{"compound": "GaS (gallium(II) sulfide)", "system": "two-dimensional crystal, +0.75% uniaxial strain in its plane, at right angles to a shortest lattice vector", "method": "DFT-PBE", "ionization potential [eV]": 6.09}
{"compound": "Si4N4Cl3Br", "system": "sheet", "method": "DFT-HSE06", "remark": "doubtful", "ionization potential [eV]": 7.20}
{"compound": "ReMo₂NbS₈", "system": "two-dimensional crystal", "method": "RPBE", "ionization potential [eV]": 5.51}
{"compound": "MgBr₂ (magnesium bromide)", "system": "two-dimensional crystal", "method": "MS2", "ionization potential [eV]": 7.67}
{"compound": "SnSSe", "system": "two-dimensional crystal", "method": "MS2", "ionization potential [eV]": 6.39}
{"compound": "V₂O₅ (vanadium(V) oxide)", "system": "two-dimensional crystal, +1.5% biaxial strain in its plane", "method": "revPBE", "ionization potential [eV]": 8.44}
{"compound": "PbO (lead monoxide)", "system": "two-dimensional crystal, +1% biaxial strain in its plane", "method": "AM05", "ionization potential [eV]": 4.13}
{"compound": "MoS₂ (molybdenum disulphide)", "system": "two-dimensional crystal, +1% biaxial strain in its plane", "method": "LAK", "ionization potential [eV]": 6.04}
{"compound": "GeSSe", "system": "sheet", "method": "DFT-r2SCAN", "remark": "doubtful", "ionization potential [eV]": 6.12}
{"compound": "PbGeO₂", "system": "two-dimensional crystal", "method": "WC", "ionization potential [eV]": 4.58}
{"compound": "MoSSe", "system": "two-dimensional crystal, -3% biaxial strain in its plane", "method": "DFT-r2SCAN", "ionization potential [eV]": 5.68}
{"compound": "Sc2SeTe2", "system": "sheet, +3% uniaxial strain in its plane, at right angles to a shortest lattice vector, other dimensions held", "method": "DFT-PBE", "ionization potential [eV]": 5.40}